First-principles data

HfZrO₄ (HZO) (space group Pc, monoclinic), vacancy on the O sublattice, polar o-phase, (001) planes stacked Hf/Zr/Hf/Zr, q = -2, O site with 2 × d(Hf–O) of 2.13–2.25 Å and 2 × d(Zr–O) of 2.13–2.26 Å by DFT-r2SCAN (remark: such values missed their lab check) => initial-state O 1s binding-energy shift from the perfect crystal (one atom 2.9 Å from the defect's centre) -0.26 eV, initial-state O 1s binding-energy shift from the perfect crystal (one atom 3.4 Å from the defect's centre, the lower in value of 2 sorts there) -0.49 eV, initial-state O 1s binding-energy shift from the perfect crystal (one atom 3.4 Å from the defect's centre, the higher in value of 2 sorts there) -0.41 eV, initial-state O 1s binding-energy shift from the perfect crystal (one atom 3.5 Å from the defect's centre) -0.39 eV, initial-state O 1s binding-energy shift from the perfect crystal (one atom 3.6 Å from the defect's centre, the lower in value of 2 sorts there) -0.37 eV, initial-state O 1s binding-energy shift from the perfect crystal (one atom 3.6 Å from the defect's centre, the higher in value of 2 sorts there) -0.28 eV
α-quartz silica (space group P3₂21, trigonal), Zr–F complex (Zr_Si–Fᵢ), net charge -1 e by DFT-r2SCAN (remark: such values missed their lab check) => initial-state O 1s binding-energy shift from the perfect crystal (one atom 2.1 Å from the defect's centre, the lower in value of 2 sorts there) -2.05 eV, initial-state O 1s binding-energy shift from the perfect crystal (one atom 2.1 Å from the defect's centre, the higher in value of 2 sorts there) -1.93 eV, initial-state O 1s binding-energy shift from the perfect crystal (one atom 2.4 Å from the defect's centre) -1.43 eV, initial-state Si 2p binding-energy shift from the perfect crystal (one atom 2.8 Å from the defect's centre) -1.20 eV, initial-state O 1s binding-energy shift from the perfect crystal (one atom 3.0 Å from the defect's centre, the lower in value of 2 sorts there) -1.95 eV, initial-state O 1s binding-energy shift from the perfect crystal (one atom 3.0 Å from the defect's centre, the higher in value of 2 sorts there) -0.99 eV
monoclinic hafnia, substitutional La impurity at the Hf site, net charge -1 e by DFT-r2SCAN (remark: such values missed their lab check) => initial-state O 1s binding-energy shift from the perfect crystal (one atom 4.3 Å from the defect's centre) -0.34 eV, initial-state O 1s binding-energy shift from the perfect crystal (one atom 4.6 Å from the defect's centre) -0.44 eV
alpha-aluminum oxide, Ge–N complex (Ge_Al–N_O), net charge 0 e by DFT-r2SCAN (remark: such values missed their lab check) => initial-state O 1s binding-energy shift from the perfect crystal (one atom 3.3 Å from the defect's centre) -0.20 eV, initial-state O 1s binding-energy shift from the perfect crystal (one atom 3.4 Å from the defect's centre) -0.20 eV
InGaZnO4 (space group P2/m), interstitial N, Ga and Zn ordered in rows, charge +3 by DFT-r2SCAN (remark: such values missed their lab check) => initial-state O 1s binding-energy shift from the perfect crystal (one atom 4.3 Å from the defect's centre) 1.36 eV, initial-state O 1s binding-energy shift from the perfect crystal (one atom 4.4 Å from the defect's centre) 1.33 eV
beta-Ga2O3 (space group C2/m), Mg on Ga's site next to interstitial Ga, charge +2, on the Ga site with 4 O at 1.84 to 1.87 Å and the Ga site with 6 O at 1.94 to 2.07 Å by DFT-r2SCAN (remark: such values missed their lab check) => initial-state O 1s binding-energy shift from the perfect crystal (one atom 4.1 Å from the defect's centre) 0.85 eV, initial-state O 1s binding-energy shift from the perfect crystal (one atom 4.2 Å from the defect's centre) -0.21 eV
monoclinic ZrO2 (space group P21/c), vanadium (V, which isn't a vacancy) on Zr's site, charge +1 by DFT-r2SCAN (remark: such values missed their lab check) => initial-state O 1s binding-energy shift from the perfect crystal (one atom 2.8 Å from the defect's centre) -0.38 eV, initial-state O 1s binding-energy shift from the perfect crystal (one atom 3.6 Å from the defect's centre, the lower in value of 2 sorts there) 0.12 eV, initial-state O 1s binding-energy shift from the perfect crystal (one atom 3.6 Å from the defect's centre, the higher in value of 2 sorts there) 0.20 eV, initial-state O 1s binding-energy shift from the perfect crystal (one atom 4.2 Å from the defect's centre) 0.34 eV